First-principles data

PBE predicts that Hf₂CSi (Pmmn) has a formation energy from the elements of -0.67 eV/atom.